{"compound": "amorphous multicomponent oxide with In, Ga and Zn cations in a mole ratio of 1:1:2", "system": "O atom (bonded to 2 In and 1 Ga; 2.72 Å from the defect) at an O vacancy holding one H (charge -1; as H on metal; the missing O was bonded to 2 Ga and 1 Zn; nearest metals In at 1.8 Å, Zn at 2.1 Å, Ga at 2.7 Å, In at 3.0 Å and Ga at 3.1 Å)", "method": "HSE06 on r²SCAN geometries", "remark": "such values missed their lab check; a learned potential made the glass; it may ionize in a larger cell; metals trap two of the electrons, and in HSE06 such forms are almost never as stable as charge +1", "quadrupole coupling C_Q of ¹⁷O [MHz]": 4.89}
{"compound": "InGaZnO₄ (amorphous, bare surface)", "system": "surface O atom (bonded to Ga and In, and to Si of the adsorbate; 0.1 Å below the adsorbate-free surface's top heavy atom) beside intact adsorbed trisilylamine, surface coverage 0.86 nm⁻²", "method": "r²SCAN+rVV10", "remark": "one small patch, and a learned potential made the glass; at best metastable, as a reacted form is lower", "bond length O-Ga [Å]": 1.84, "bond length O-In [Å]": 2.10, "bond length O-Si (to the adsorbate) [Å]": 1.79}
{"compound": "α-cristobalite SiO2(101) with 4.9 single silanols per nm²", "system": "reaction O-WF5* + H → O-WF4* + HF (ligand's removal by a hydrogen atom; following O-H* + WF6 → O-WF5* + HF; the grafted W is bonded to one O of the surface), 1.63 nm² cell", "method": "HSE06-D3(BJ)//r²SCAN+rVV10", "remark": "not checked against measurements; no other adsorption site was searched", "adsorption energy before reaction (negative if bound) [eV]": -0.01}
{"compound": "amorphous Al₂O₃ with 7.2×10¹⁴ OH/cm²", "system": "tricarbonyl(cycloheptatriene)molybdenum adsorbed on a full inhibitor layer of bis(dimethylamino)dimethylsilane (bound by SiMe2(NMe2)2 + H* → SiC4H12N* + C2H7N; 1.8 per nm²), cell footprint 1.11 nm²", "method": "r²SCAN+rVV10", "remark": "one patch of a glass that a learned potential made; the slab has a lower form", "shortest distance from the molecule's H to the surface's O [Å]": 2.31, "height of the precursor's Mo above the undisturbed layer's top heavy atom [Å]": 2.5, "net Bader charge of the adsorbed molecule [e]": -0.02}
{"compound": "H atom transfer from adsorbed PH₂ to the Si-terminated Mo₃Si(110) surface, leaving PH*", "method": "harmonic transition-state theory on optB88-vdW//rev-vdW-DF2", "remark": "the same calculation in rev-vdW-DF2 missed its lab check on barriers", "log10 of the forward rate constant in s⁻¹ (200 °C)": 10.3, "log10 of the forward rate constant in s⁻¹ (300 °C)": 10.8, "log10 of the forward rate constant in s⁻¹ (400 °C)": 11.1, "log10 of the backward rate constant in s⁻¹ (300 °C, per site at unit coverages)": 8.1}
{"compound": "acetic acid adsorbed on bare Si0.5Ge0.5(100), with buckled dimers (p(2×2))", "system": "adsorbed without dissociation, 0.82/nm²", "method": "r²SCAN+rVV10", "remark": "one random arrangement of the alloy", "shortest bond from adsorbate O to surface Si [Å]": 1.81, "largest change in C-O bond length on adsorption [Å]": -0.069, "largest change in O-H bond length on adsorption [Å]": 0.064, "largest change in C-C bond length on adsorption [Å]": -0.016}
{"compound": "gaseous CoCl2(NMe3)", "system": "name: dichloro(trimethylamine)cobalt", "method": "ωB97M-V without VV10//ωB97X-D3(BJ)", "dipole moment [D]": 6.35}
{"compound": "mono-H-terminated Si(111), one H per top-layer Si", "system": "etch step H2O2(g) → H2O (near the surface, with no covalent bond to it) + O (on its neighbour Si and the site's own Si), with the surface's Si-Si (the named bond) parted (the first reaction of H2O2 near the Si-Si back bond of (*Si)2SiF2; once the site has reacted with 1 HF), simulation cell with a 1.15 nm² cross-section parallel to the surface", "method": "r²SCAN+rVV10", "O-O distance at the transition state (a bond that the reaction breaks) [Å]": 1.64, "lower bound on the transition state's imaginary frequency [cm-1]": 315}
{"compound": "interstitial H near the interface of SiO₂ on the polar faces of 4H-SiC", "system": "1.6 Å into the amorphous SiO2 from interface 1, the Si face, (0001), of 4H-SiC against SiO2, bonded to 1 O at charge +1, bonded to 1 Si at charge -1", "method": "r²SCAN", "remark": "one site in one model; one charge is only metastable; the H stays a proton, with its electrons on the stack's own atoms; the same calculation in HSE06 missed its lab check", "transition level above valence band of 4H-SiC (+1/0) [eV]": 2.81}
{"compound": "the gas-phase dissociative ionization e⁻ + RhCp(CO)(CNMe) → RhCp(CO) + CNMe⁺ + 2 e⁻", "system": "CNMe: methyl isocyanide", "method": "B2GP-PLYP-D3(BJ)//ωB97X-D3(BJ)", "remark": "not checked against measurements; a ground state's spin is unsure", "thermochemical threshold energy at 0 K [eV]": 13.84}
{"compound": "gas-phase insertion WH2Cp2 + SiH2 → WH(SiH3)Cp2", "method": "transition-state theory with Eckart tunneling on ωB97M-V//ωB97X-D3(BJ)", "remark": "this method missed its lab check on rates; in ωB97M-V at 300 °C it's limited by collisions, so only an upper bound; overstated, as the saddle lies below the reactants; may be far slower at low pressure", "log10 of the rate constant in cm³ molecule⁻¹ s⁻¹ (100 °C, high-pressure limit)": -9.4, "log10 of the rate constant in cm³ molecule⁻¹ s⁻¹ (200 °C, high-pressure limit)": -9.3, "log10 of the rate constant in cm³ molecule⁻¹ s⁻¹ (300 °C, high-pressure limit)": -9.4, "log10 of the rate constant in cm³ molecule⁻¹ s⁻¹ (400 °C, high-pressure limit)": -9.7}
{"compound": "polar orthorhombic (Pca21) ZrO2 with Ga on 3.12% of the cation sites and F on 1.56% of the anion sites", "system": "stress-free, one quasi-random Zr31GaO63F cell, single domain, axis 1 the long one and 3 along the polarization as counted from fluorite", "method": "HSE06", "remark": "not checked against measurements", "piezoelectric constant e33 [C/m²]": -1.45, "piezoelectric constant e31 [C/m²]": -2.20, "piezoelectric constant e32 [C/m²]": -1.81, "piezoelectric constant e15 [C/m²]": -0.39, "piezoelectric constant e24 [C/m²]": 0.66}